DFT results

When La2Lu2Hf3O12 [P-1] is calculated with PBE, the heat of formation is -3.47 eV atom⁻¹. When WMo2Se6 [Cmcm] is calculated with r2SCAN+D4, the ρ_calc is 7.53 g/cc and the E_hull (compound itself excluded from the hull) is -2 meV atom⁻¹.